r²SCAN predicts that a Ta dopant on a Ga site in CuAu-I ordered InGaAs2 (q = +2, mostly random alloy modeled by alternating In/Ga (001) layers) has a mean Bader charge per atom for 4 As atoms lying 2.5 Å from the defect center of -0.84 e, a mean Bader charge per atom for 8 In atoms lying 4.2 Å from the defect center of 0.71 e and a mean Bader charge per atom for 4 Ga atoms lying 4.2 Å from the defect center of 0.68 e.